Computed values

Crystal, Symmetry, Case, Functional, Remark, Result
YNbN2, P63/mmc, "(11-20) facet, thickness t = 7.9 Å", DFT (r2SCAN), -, electronic DOS in a window of about ±0.2 eV centered on the Fermi energy 0.388 states/eV per atom
UCoSn, P-62m, "(10-10) facet, thickness t = 6.0 Å", DFT (PBEsol), -, electronic DOS in a window of about ±0.2 eV centered on the Fermi energy 2.128 states/eV per atom; spin polarisation in the vicinity of the Fermi level 63.59 %
Ca3Au2AgIn3, P-62m, -, WC, doubtful, electronic DOS in a window of about ±0.2 eV centered on the Fermi energy 0.532 states/eV per atom
SrAg5In, I-4m2, -, hybrid DFT (HSE06), -, electronic DOS in a window of about ±0.2 eV centered on the Fermi energy 0.334 states/eV per atom